crystal	case	method	remark	ΔBE_final(O 1s) vs. substrate peak [eV]
hydroxylated wurtzite ZnO(0001) (5.6 bridging OH/nm²)	surface O atom (bonded to H and Zn, and to Al of the adsorbate; donating an H bond to O; 0.5 Å above the adsorbate-free surface's top heavy atom) beside the adsorbed product of the step O-H* + AlMe2(OiPr) → O-AlMe(OiPr)* + CH4, coverage 0.92 per nm²	r2SCAN ΔSCF on r2SCAN+rVV10 geometries	its lab check passed, but had no case like this; the slab has an unscreened polarization field; the product may have lower forms	1.35